SnGe3 (P63mc, no. 186), neutral Sn interstitial, 32 atoms/cell
functional: PBE
density of states within about 0.4 eV of the Fermi level: 0.223 states/eV per atom

Al3CuNi2 (P4mm, no. 99), Ga-for-Ni substitution (next to 9 Al, 1 Cu and 4 Ni), 1 out of 8
functional: r2SCAN+rVV10
density of states within about 0.4 eV of the Fermi level: 0.309 states/eV per atom

V2Zr (I41/amd, no. 141), Hf-for-Zr substitution, -1.2% biaxial strain in the (001) plane, 1/8 doping
functional: r2SCAN
density of states within about 0.4 eV of the Fermi level: 1.750 states/eV per atom

Hf2TiNiSi8 (Pm), neutral Hf interstitial, 24-atom cell
functional: PBEsol
density of states within about 0.4 eV of the Fermi level: 0.386 states/eV per atom